Computed values

(101) face of α-cristobalite (SiO₂) bearing 4.9 single silanols (≡Si–OH) per square nanometre, reaction O-In(NMe2)2* + NH3 → O-In(NH2)(NMe2)* + HNMe2 (co-reactant's ligand exchange; following O-H* + In(NMe2)3 → O-In(NMe2)2* + HNMe2; the grafted In is bonded to one O and one OH of the surface), 1.63 nm² cell by r²SCAN+rVV10 (remark: this method missed its lab check on barriers; a barrierless path may exist; a higher saddle may lie on the way; a lower path may exist; the path ends above the lowest product, and the step's own rise may be far lower; the saddle covers only a later part of the step; the starting surface has a lower form) → overall ΔE‡ including the desorption step (greatest rise from any state to any that follows it) 1.61 eV
ZnF₂(110) facet, ligand transfer F* + BBr3 → Br* + BFBr2, which hands Br to a top Zn atom (originally bonded to 5 F), 1.65 nm² cell by HSE06-D3(BJ)//r²SCAN+rVV10 (remark: r2SCAN+rVV10 missed its lab check on barriers; a higher saddle may lie on the way; a lower path may exist; a more strongly bound state lies off this path; the product has a lower form) → E_a,overall (largest rise from any state to a later one, incl. desorption) 0.89 eV
bare GaAs(110), etch step *AsH2 + *AsH → *As + AsH3(g) (AsH3 forming from AsH2 and a neighbouring AsH; once the site has reacted with 3 HCl), 1.35 nm² cell by RPBE//r²SCAN+rVV10 (remark: not checked against measurements; a better way to the gas may need less; the initial surface may have a lower form) → effective activation energy E_a,eff (largest rise from any state to any subsequent state, desorption included) 1.38 eV
chlorine diffusion from below toward the Rh(110) surface, 1.6 Cl atoms/nm², from its most stable site 2.15 to 4.3 Å deep to that on the surface by r²SCAN+rVV10 on rescaled rev-vdW-DF2 geometries (remark: not checked against measurements; metastable, as a structure with a displaced host atom lies over 1 eV lower; a lower route may have been missed) → overall energy barrier without zero-point correction 0.27 eV
hydroxylated monoclinic HfO₂(-111) with 2.3×10¹⁴ cm⁻² terminal and 2.3×10¹⁴ cm⁻² bridging OH groups, reaction O-H* + HfCl4 → O-HfCl3* + HCl (first ligand exchange), 1.31 nm² cell by ωB97M-V//r²SCAN+rVV10 (remark: r2SCAN+rVV10 missed its lab check on barriers) → E_a,overall incl. desorption (largest energy increase from any state to a later one) 1.23 eV
outward diffusion of H at the Si/Ti-terminated C54-TiSi₂(131) surface, axes a < b < c, 1.4 H atoms/nm², from its most stable site up to 2.15 Å deep to that on the surface by BEEF-vdW on rescaled rev-vdW-DF2 geometries (remark: not checked against measurements) → overall energy barrier without zero-point correction 0.19 eV
inward diffusion of O at the Al-terminated RuAl(100) surface, the most weakly bound atom of an adsorbed layer of 9.8 O atoms/nm² (7 per cell), with the others left on the surface, from its most stable site on the surface to that up to 2.15 Å deep by BEEF-vdW on rescaled rev-vdW-DF2 geometries (remark: not checked against measurements; the layer reconstructs the surface, and other reconstructions may be lower; a whole plane shifted sideways, so it may depend on the slab's size; the saddle leads to a state with another adatom moved) → overall energy barrier without zero-point correction 1.07 eV
B migration toward the Sc-terminated (010) face of ScSi from below, axes c < a < b, 1.7 B atoms/nm², from its most stable site up to 2.15 Å deep to that on the surface by r²SCAN+rVV10 on rescaled rev-vdW-DF2 geometries (remark: not checked against measurements; run without spin, though it may be magnetic; metastable, as a structure with a displaced host atom lies over 1 eV lower) → overall energy barrier without zero-point correction 0.48 eV
O penetration into Pt(111), the most weakly bound atom of an adsorbed layer of 14.8 O atoms/nm² (7 per cell), with the others left on the surface, from its most stable site up to 2.15 Å deep to that 2.15 to 4.3 Å deep by RPBE on rescaled rev-vdW-DF2 geometries (remark: not checked against measurements; a host atom moved far off its site; metastable, as a structure with a displaced host atom lies lower; the saddle leads to a state with a displaced host atom) → overall energy barrier without zero-point correction 1.61 eV
N diffusing inward at the Si-terminated hexagonal MoSi₂(10-11) surface, the most weakly bound atom of an adsorbed layer of 5.6 N atoms/nm² (4 per cell), with the others left on the surface, from its most stable site on the surface to that up to 2.15 Å deep by RPBE on rescaled rev-vdW-DF2 geometries (remark: not checked against measurements; the layer reconstructs the surface, and other reconstructions may be lower; metastable, as a structure with another adatom moved lies lower; a whole plane shifted sideways, so it may depend on the slab's size; a lower route may have been missed; the saddle leads to a state with another adatom moved) → overall energy barrier without zero-point correction 1.00 eV
hydrogen diffusion from below toward the Mo(100) surface, the most weakly bound atom of an adsorbed layer of 10.1 H atoms/nm² (8 per cell), with the others left on the surface, from its most stable site up to 2.15 Å deep to that on the surface by rev-vdW-DF2 (remark: not checked against measurements; the saddle leads to a state with another adatom moved) → overall energy barrier without zero-point correction 0.01 eV, shift in activation energy due to zero-point vibrations -0.03 eV, rate prefactor ν at 300 °C 9.8e+12 s⁻¹
hydroxylated β-Ga2O3(010), with 5.8 terminal OH and 5.8 bridging OH per nm², reaction O-H* + Ti(OiPr)4 → O-Ti(OiPr)3* + iPrOH (first ligand exchange), 1.37 nm² cell by r²SCAN+rVV10 (remark: this method missed its lab check on barriers; the path ends above the lowest product, and the step's own rise may be far lower) → E_a,overall incl. desorption (largest energy increase from any state to a later one) 1.46 eV
Si(110), with one H on each top Si atom, etch step (*Si)(*SiH)2Si• + Br2(g) → (*Si)(*SiH)2SiBr + Br(g) (the dangling bond taking Br from Br2), 1.25 nm² cell by HSE06-D3(BJ)//r²SCAN+rVV10 (remark: this method missed its lab check on barriers; no saddle was found; semilocal DFT tends to lower or remove radicals' barriers) → effective activation energy E_a,eff (largest rise from any state to any subsequent state, desorption included) 0.46 eV
AlN(10-10), with one NH2 on each top Al and one H on each top N, reaction N-H* + N-Al(NH2)2* → (N)2Al(NH2)* + NH3 (condensation; following N-H* + AlMe3 → N-AlMe2* + CH4 and then N-AlMe2* + NH3 → N-AlMe(NH2)* + CH4 and then N-AlMe(NH2)* + NH3 → N-Al(NH2)2* + CH4; the grafted Al is bonded to one N and one NH2 of the surface), 0.93 nm² cell by r²SCAN+rVV10 (remark: not checked against measurements; may be largely strain; the path ends above the lowest product, and the step's own rise may be far lower) → overall ΔE‡ including the desorption step (greatest rise from any state to any that follows it) 2.69 eV
S migration toward the Si-terminated (10-12) face of NbSi₂ from below, 1.0 S atoms/nm², from its most stable site up to 2.15 Å deep to that on the surface by rev-vdW-DF2 (remark: not checked against measurements; a host atom moved far off its site; metastable, as a structure with a displaced host atom lies over 1 eV lower; a lower route may have been missed; the saddle leads to a state with a displaced host atom) → overall energy barrier without zero-point correction 0.23 eV
InF₃(01-12) facet, ligand transfer F* + GeCl4 → Cl* + GeFCl3, which hands Cl to a top In atom (originally bonded to 6 F), 1.17 nm² cell by HSE06-D3(BJ)//r²SCAN+rVV10 (remark: r2SCAN+rVV10 missed its lab check on barriers; a more strongly bound state lies off this path) → E_a,overall (largest rise from any state to a later one, incl. desorption) 0.33 eV
Ru(10-10) with 1.1 Cl/nm² on the terrace, etch step *RuO + *Cl → RuOCl(g) (the Ru is an adatom, and takes Cl from the terrace), 0.92 nm² cell by r²SCAN+rVV10 (remark: not checked against measurements; r2SCAN+rVV10's magnetism here may be an artefact; the open-shell product is less sure; the saddle may be that of another motion) → E_a,overall (largest rise from any state to a later one, incl. desorption) 6.54 eV
F out-diffusion at the Si/Ti-terminated TiSi(210) surface, axes b < c < a, the most weakly bound atom of an adsorbed layer of 5.1 F atoms/nm² (5 per cell), with the others left on the surface, from its most stable site up to 2.15 Å deep to that on the surface by BEEF-vdW on rescaled rev-vdW-DF2 geometries (remark: not checked against measurements) → overall energy barrier without zero-point correction 0.35 eV
F penetration into W(100), 1.2 F atoms/nm², from its most stable site on the surface to that up to 2.15 Å deep by rev-vdW-DF2 (remark: not checked against measurements) → overall energy barrier without zero-point correction 6.72 eV, shift in activation energy due to zero-point vibrations 0.01 eV, rate prefactor ν at 300 °C 6.9e+11 s⁻¹
near-surface N diffusion into the Si-terminated TaSi₂(10-12) slab, the most weakly bound atom of an adsorbed layer of 4.9 N atoms/nm² (5 per cell), with the others left on the surface, from its most stable site on the surface to that up to 2.15 Å deep by r²SCAN+rVV10 on rescaled rev-vdW-DF2 geometries (remark: not checked against measurements) → overall energy barrier without zero-point correction 1.06 eV
α-AlF₃ (01-12) surface with one additional AlF₃ unit on it, ligand transfer F* + BBr3 → Br* + BFBr2, which hands Br to the added Al atom (originally bonded to 5 F), 1.92 nm² cell by ωB97M-V//r²SCAN+rVV10 (remark: r2SCAN+rVV10 missed its lab check on barriers; a more strongly bound state lies off this path; the barrier may be largely the molecule's release from another site) → E_a,overall (largest rise from any state to a later one, incl. desorption) 0.82 eV
GaF₃(01-12) (5-fold-coordinated site), ligand transfer F* + GeCl4 → Cl* + GeFCl3, which hands Cl to a top Ga atom (originally bonded to 5 F), 2.01 nm² cell by r²SCAN+rVV10 (remark: this method missed its lab check on barriers; a more strongly bound state lies off this path; the ligand ends on another atom) → E_a,overall (largest rise from any state to a later one, incl. desorption) 0.69 eV
B migration toward the Al-terminated (100) face of NiAl from below, 1.5 B atoms/nm², from its most stable site up to 2.15 Å deep to that on the surface by BEEF-vdW on rescaled rev-vdW-DF2 geometries (remark: not checked against measurements; a host atom moved far off its site; metastable, as a structure with a displaced host atom lies lower; the saddle leads to a state with a displaced host atom) → overall energy barrier without zero-point correction 0.35 eV
fluorinated wurtzite ZnO(10-10) with 11.9 F/nm², ligand transfer F* + BCl3 → Cl* + BFCl2, which hands Cl to a top Zn atom (originally bonded to 4 F and 1 O; already with 1 Cl in place of as many F), 1.34 nm² cell by HSE06-D3(BJ)//r²SCAN+rVV10 (remark: r2SCAN+rVV10 missed its lab check on barriers; a barrierless path may exist; a more strongly bound state lies off this path; the saddle covers only part of the step; the surface is metastable, as it has a lower form) → E_a,overall (largest rise from any state to a later one, incl. desorption) 0.38 eV
LiF(100), ligand transfer F* + Ga(NMe2)3 → NMe2* + GaF(NMe2)2, which hands NMe2 to a top Li atom (originally bonded to 5 F), 1.18 nm² cell by rev-vdW-DF2//r²SCAN+rVV10 (remark: r2SCAN+rVV10 missed its lab check on barriers; a higher saddle may lie on the way; a lower path may exist; no saddle was found; the product has a lower form) → E_a,overall (largest rise from any state to a later one, incl. desorption) 3.76 eV
hydroxylated cubic bixbyite In₂O₃(111) with 3.4 bridging OH groups per nm², reaction OH* + AcOH → OAc* + H2O (surface group's replacement), 1.78 nm² cell by RPBE//r²SCAN+rVV10 (remark: not checked against measurements; no saddle was found; the barrier from the intact adsorbed state is unknown; the product isn't quite the equation's) → E_a,overall incl. desorption (largest energy increase from any state to a later one) 0.00 eV
O in-diffusion at Co/Si-terminated CoSi(100), the most weakly bound atom of an adsorbed layer of 10.3 O atoms/nm² (8 per cell), with the others left on the surface, from its most stable site on the surface to that up to 2.15 Å deep by rev-vdW-DF2 (remark: not checked against measurements; metastable, as a structure with a displaced host atom lies lower; the highest saddle may be that of a move along the surface; the saddle leads to a state with another adatom moved) → overall energy barrier without zero-point correction 1.47 eV, shift in activation energy due to zero-point vibrations -0.04 eV, rate prefactor ν at 300 °C 9.9e+12 s⁻¹
inward migration of S at the (100) surface of ferromagnetic Ni, 1.8 S atoms/nm², from its most stable site on the surface to that 2.15 to 4.3 Å deep by r²SCAN+rVV10 on rescaled rev-vdW-DF2 geometries (remark: not checked against measurements; the saddle leads to a state with a displaced host atom) → overall energy barrier without zero-point correction 4.39 eV
B out-diffusion at the Al/Co-terminated CoAl(110) surface, 1.5 B atoms/nm², from its most stable site up to 2.15 Å deep to that on the surface by BEEF-vdW on rescaled rev-vdW-DF2 geometries (remark: not checked against measurements; run without spin, though it may be magnetic; a host atom moved far off its site) → overall energy barrier without zero-point correction 1.03 eV
Ta(110) with 3.3 Cl per nm² on its terrace, etch step *TaOCl + *Cl → TaOCl2(g) (the Ta is an adatom, and takes Cl from the terrace), 1.23 nm² cell by rev-vdW-DF2//r²SCAN+rVV10 (remark: not checked against measurements; a higher saddle may lie on the way; the open-shell product is less sure) → E_a,overall (largest rise from any state to a later one, incl. desorption) 5.12 eV
fluorinated bixbyite Y2O3(111), with 3.1 bridging F per nm², etch step *YF + *O + HF(g) + HF(g) → *YF-F + *O-H + HF(g) (HF splitting its H-F bond over YF and O, with a second HF as the proton's relay), at a site with one Y that starts bonded to O at 2.21, O at 2.27, O at 2.30, O at 2.32, O at 2.34 and F at 2.40 Å, 1.94 nm² cell by rev-vdW-DF2//r²SCAN+rVV10 (remark: not checked against measurements; no saddle was found) → effective activation energy E_a,eff (largest rise from any state to any subsequent state, desorption included) 0.71 eV
β-phase ZrF₄(100), ligand transfer F* + Al(CH3)3 → CH3* + AlF(CH3)2, which hands CH3 to a top Zr atom (originally bonded to 6 F), 1.54 nm² cell by RPBE//r²SCAN+rVV10 (remark: r2SCAN+rVV10 missed its lab check on barriers; a higher saddle may lie on the way; a lower path may exist; a more strongly bound state lies off this path) → E_a,overall (largest rise from any state to a later one, incl. desorption) 0.67 eV